First-principles data

formula	symmetry	functional	remark	energy of mixing ΔE_mix (reference states: HgZnSeTe and CdZnSeTe, both in space group P3m1) [meV/atom]
CdHg2Zn3Se3Te3	P31m, trigonal	PBE+U	doubtful: it includes the strain energy of another functional's geometry	0.346